Computed values

Ga7P3N2Sb2 [R3m]; r²SCAN (remark: without LO-TO splitting); top zone-centre optical mode: 616 cm⁻¹
LaSi2 (lanthanum disilicide) [P63mc]; GGA-PBEsol; (ρλ)_c: 21.21 10⁻¹⁶ Ω m²
TaPtCoAl [P4mm]; PET-OMat-S (machine-learned potential); G_Hill: 100.2 GPa; Young's modulus E in the Hill approximation: 258.4 GPa; C11: 338.3 GPa; C12: 123.2 GPa; C13: 152.4 GPa; C33: 314.8 GPa
Pb2AgBr5 [C2/c]; r²SCAN; lowest Γ-point phonon frequency excluding acoustic modes (imaginary reported as negative): 18.62 cm⁻¹; mean high-frequency relative permittivity: 5.457; long-wavelength index of refraction (isotropic average): 2.336